## Cr2MnO4 (space group I4_1md)
DFT-PBE results
remark: doubtful: it includes the strain energy of another functional's geometry
E_f: -1.84 eV atom⁻¹

## MoS2, two-dimensional (2D) nanosheet
DFT-PBEsol results
E_f: -0.98 eV atom⁻¹

## Fe2SSe (space group C222)
PET-OMat-S (machine-learned potential) results
E_f: -0.17 eV atom⁻¹

## Nb2YKO6 (space group P4/mmm)
WC results
remark: doubtful: it includes the strain energy of another functional's geometry
E_f: -2.79 eV atom⁻¹

## LuLaMgO4 (space group I4mm)
DFT-r2SCAN results
E_f: -3.42 eV atom⁻¹

## Al3SbAs2 (space group P3m1)
PBE+D2 results
E_f: -0.31 eV atom⁻¹

## MoHf2N3 (space group P-3m1)
SevenNet-0 (machine-learned potential) results
E_f: -1.24 eV atom⁻¹

## Ge4SnC3 (space group P3m1)
rev-vdW-DF2 results
remark: doubtful: it includes the strain energy of another functional's geometry
E_f: 0.68 eV atom⁻¹

## Sn3S2Se (space group P-3m1)
DFT-PBEsol results
E_f: -0.46 eV atom⁻¹

## CaSrZrSnO6 (space group F-43m)
SevenNet-0 (machine-learned potential) results
E_f: -2.69 eV atom⁻¹

## Zr2CaBaO6 (space group Imm2)
r²SCAN+D3(BJ) results
E_f: -3.60 eV atom⁻¹

## CaGe2 (space group Cmmm)
DFT (LDA) results
remark: doubtful: it includes the strain energy of another functional's geometry
E_f: -0.45 eV atom⁻¹

## TiWC (space group P3m1)
DFT-PBEsol results
E_f: -0.52 eV atom⁻¹

## SnS2 (space group I-42d)
DFT (LDA) results
E_f: -0.38 eV atom⁻¹
experiment: SnS2 (P-3m1): formation enthalpy -0.532 eV/atom (298 K)

## Sn8PdNi (space group C222)
RPBE results
remark: doubtful: it includes the strain energy of another functional's geometry
E_f: -0.09 eV atom⁻¹

## NbTaTiC3 (space group P-3m1), P-3m1 site ordering, fraction of unlike pairs = 33%
optB88-vdW results
E_f: -0.84 eV atom⁻¹